α-quartz SiO2, nearest-neighbor V_O–V_O pair, charge -1, spin 1/2, about C2 symmetry, nucleus: O with 2 Si at 1.61 Å, 3.67 Å from the atom with the most spin, mean of 2 alike by r2SCAN on HSE06 geometries (remark: in a test radical the isotropic part was over 25% off the all-electron value) => ¹⁷O Fermi contact term -7.02 MHz, ¹⁷O axial hyperfine parameter b with A∥ = a + 2b -0.75 MHz